| Crystal | System | Method | Remark | Result |
|---|---|---|---|---|
| exchange reaction TaH2Br3(g) + AlH3(g) → TaH3Br2(g) + AlH2Br(g) | - | ωB97X-D3(BJ) | - | newly formed Ta–H bond distance in product 1 1.74 angstrom; Mayer bond order of the first product's new tantalum–hydrogen bond 0.97; Hirshfeld partial charge on the Ta atom of the first product 0.46 e; length of the newly formed Al–Br bond in the second product 2.25 angstrom; Mayer bond order of the second product's new aluminum–bromine bond 1.18; Hirshfeld (stockholder) charge on the second product's Al atom 0.49 e |
| amorphous 3:2:1 indium-gallium-zinc oxide | In atom (bonded to 5 O; 3.17 Å from the defect) at interstitial H (charge -1; as a hydroxyl; nearest metals Ga at 2.4 Å, In at 2.8 Å, In at 3.0 Å, In at 3.2 Å and Ga at 3.2 Å) | LAK on r2SCAN geometries | such values missed their lab check, which had only other elements; a learned potential made the glass; it may ionize in a larger cell; metals trap two of the electrons, and in HSE06 such forms are almost never as stable as charge +1; includes a lasting rearrangement of the glass | indium-115 quadrupolar coupling C_Q 203 MHz |
| monoclinic hafnium oxide | Zr_Hf-Ba_Hf, charge -1, spin 1/2, about C1 symmetry, nucleus: O with 1 O at 2.04 Å and 4 Hf at 2.12 to 2.74 Å, with the most spin | HSE06 | this charge is never the stable one | p-orbital spin population in the atom's PAW sphere 0.448 electrons |
| gaseous TiCp(OH)3 | name: (cyclopentadienyl)trihydroxotitanium | binary-encounter-Bethe (BEB) theory on G0W0 levels//ωB97X-D3(BJ) | not checked against measurements | total electron-impact ionization cross section at 10 eV 0.206 Å²; total electron-impact ionization cross section at 12 eV 0.967 Å²; total electron-impact ionization cross section at 15 eV 3.20 Å²; total electron-impact ionization cross section at 20 eV 7.69 Å²; total electron-impact ionization cross section at 30 eV 14.3 Å²; total electron-impact ionization cross section at 50 eV 20.1 Å² |